Computed values

formula	space group	system	theory	result
AgAlCl4	I-4	(112) surface	DFT-r2SCAN	γ<sub>surf</sub> 0.1 J/m2
tetragonal Ge<sub>2</sub>LiPdY	I-4m2	-	DFT-r2SCAN	highest zone-centre vibrational wavenumber excluding the longitudinal-optical (LO) shift 413 cm-1; lowest optic-mode frequency ω<sub>opt</sub>,min 104 cm-1; frequency of Y vibrating in phase with its periodic images 117.5 cm-1